With r²SCAN, we obtain for an interstitial O atom close to the interface between Al₂O₃ and 4H-SiC(0001) (0.4 Å into the amorphous Al2O3 from interface 2, the C face, (000-1), of 4H-SiC against Al2O3, bonded to 1 C + 2 Si at charge +2, bonded to 1 Al + 1 C at charge -2) (remark: one site in one model; includes a wider rearrangement of the stack; involves a charge that breaks a bond of the interface's own; not converged with the cell's size; the same calculation in HSE06 missed its lab check) a 0/-2 CTL referenced to the 4H-SiC VBM of 0.55 eV. With r²SCAN, we obtain for V_Si near the interface of SiO₂ on the 4H polytype of SiC, (112̄0) face (6.8 Å into the 4H-SiC from interface 1, at a site bonded to 4 C) (remark: one site in one model; one charge is only metastable; the same calculation in HSE06 missed its lab check) a -3/-4 CTL referenced to the 4H-SiC VBM of 2.94 eV.